{"formula": "orthorhombic BaF₄V", "sg": "Cmcm", "xc": "r2SCAN+U", "E_form [eV/atom]": -3.59}
{"formula": "V3W3Ge2", "sg": "R32", "xc": "DFT-r2SCAN", "E_form [eV/atom]": -0.22}